First-principles data

Calculations on FeHgBrF₄ [C2/m, No. 12] with r²SCAN+U+rVV10 shifted to the HSE06 gap yield a refractive index at long wavelengths of 1.76, an electronic permittivity of 3.09, a refractive index at 589 nm of 1.81, a birefringence at long wavelengths of 0.224, a birefringence at 589 nm of 0.268 and a Abbe number of 17.
Calculations on AlLaSe₂ [Pm, No. 6] with r²SCAN shifted to the HSE06 gap yield a refractive index at long wavelengths of 3.38, an electronic permittivity of 11.4, a refractive index at 589 nm of 4.27, a birefringence at long wavelengths of 0.513, a birefringence at 589 nm of 0.480 and an onset of direct absorption at 1 per μm of 1.33 eV.
Calculations on Tl₂KCsTe₂ [P3̄m1, No. 164] with r²SCAN shifted to the HSE06 gap + SOC yield a refractive index at long wavelengths of 2.88, an electronic permittivity of 8.30, a refractive index at 589 nm of 3.91, a birefringence at long wavelengths of 0.219, a birefringence at 589 nm of 0.246 and an onset of direct absorption at 1 per μm of 1.72 eV.
Calculations on TaCuAg₂Te₄ [P4̄2m, No. 111] with r²SCAN+rVV10 shifted to the HSE06 gap yield a refractive index at long wavelengths of 2.86, an electronic permittivity of 8.17, a refractive index at 589 nm of 3.38, a birefringence at long wavelengths of 0.115, a birefringence at 589 nm of 0.264 and an onset of direct absorption at 1 per μm of 2.37 eV.
Calculations on HfGeTe₄ [Cmc2₁, No. 36] with r²SCAN+rVV10 shifted to the HSE06 gap yield a refractive index at long wavelengths of 3.65, an electronic permittivity of 13.3, a refractive index at 589 nm of 4.28, a birefringence at long wavelengths of 0.589, a birefringence at 589 nm of 0.921 and an onset of direct absorption at 1 per μm of 1.16 eV.
With r²SCAN+rVV10 shifted to the HSE06 gap, we obtain for Tl2B2S5 [Cmcm] a refractive index at long wavelengths of 2.40, an electronic permittivity of 5.77, a refractive index at 589 nm of 2.57, a birefringence at long wavelengths of 0.364, a birefringence at 589 nm of 0.413 and a Abbe number of 10.
With r²SCAN+rVV10 shifted to the HSE06 gap, we obtain for AgHfCl6 [C2/m] a refractive index at long wavelengths of 2.08, an electronic permittivity of 4.34, a refractive index at 589 nm of 2.10, a birefringence at long wavelengths of 0.437, a birefringence at 589 nm of 0.689 and an onset of direct absorption at 1 per μm of 1.49 eV.
With r²SCAN shifted to the HSE06 gap, we obtain for LiAg2PS4 [I-42m] a refractive index at long wavelengths of 2.33, an electronic permittivity of 5.43, a refractive index at 589 nm of 2.46, a birefringence at long wavelengths of 0.108, a birefringence at 589 nm of 0.137 and a Abbe number of 13.
Calculations on Pm₃Nd₂PrN₆ [C2/m, No. 12] with r²SCAN shifted to the HSE06 gap yield a refractive index at long wavelengths of 3.70, an electronic permittivity of 13.7, a refractive index at 589 nm of 2.69, a birefringence at long wavelengths of 0.005, a birefringence at 589 nm of 0.003 and an onset of direct absorption at 1 per μm of 0.73 eV.
With r²SCAN+rVV10 shifted to the HSE06 gap, we obtain for C8H10FeN4O6S2 [P-1] a refractive index at long wavelengths of 1.80, an electronic permittivity of 3.25, a refractive index at 589 nm of 1.84, a birefringence at long wavelengths of 0.400, a birefringence at 589 nm of 0.438 and a Abbe number of 30.
With r²SCAN+rVV10 shifted to the HSE06 gap, we obtain for OsCaNa₂Cl₈ [P2/m, No. 10] a refractive index at long wavelengths of 1.86, an electronic permittivity of 3.46, a refractive index at 589 nm of 1.94, a birefringence at long wavelengths of 0.086, a birefringence at 589 nm of 0.153 and an onset of direct absorption at 1 per μm of 1.97 eV.
With r²SCAN+U+rVV10 shifted to the HSE06 gap, we obtain for InMnTlBr₆ [P3̄1c, No. 163] a refractive index at long wavelengths of 1.98, an electronic permittivity of 3.92, a refractive index at 589 nm of 2.05, a birefringence at long wavelengths of 0.001, a birefringence at 589 nm of 0.001 and a Abbe number of 17.
Calculations on Cu₂CaSrAs₂ [P3̄m1, No. 164] with r²SCAN shifted to the HSE06 gap yield a refractive index at long wavelengths of 3.39, an electronic permittivity of 11.5, a refractive index at 589 nm of 4.72, a birefringence at long wavelengths of 0.446, a birefringence at 589 nm of 0.210 and an onset of direct absorption at 1 per μm of 1.13 eV.
With r²SCAN+rVV10 shifted to the HSE06 gap, we obtain for MoWSe₄ [P6̄m2, No. 187] a refractive index at long wavelengths of 3.53, an electronic permittivity of 12.4, a refractive index at 589 nm of 4.28, a birefringence at long wavelengths of 0.711, a birefringence at 589 nm of 1.361 and an onset of direct absorption at 1 per μm of 1.88 eV.
Calculations on AuCsS [Cmcm, No. 63] with r²SCAN+rVV10 shifted to the HSE06 gap yield a refractive index at long wavelengths of 2.14, an electronic permittivity of 4.58, a refractive index at 589 nm of 2.24, a birefringence at long wavelengths of 0.344, a birefringence at 589 nm of 0.416 and a Abbe number of 14.
With r²SCAN+rVV10 shifted to the HSE06 gap, we obtain for PaK₃Ge₂Te₆ [C2/m, No. 12] a refractive index at long wavelengths of 2.94, an electronic permittivity of 8.67, a refractive index at 589 nm of 3.71, a birefringence at long wavelengths of 0.522, a birefringence at 589 nm of 1.234 and an onset of direct absorption at 1 per μm of 2.08 eV.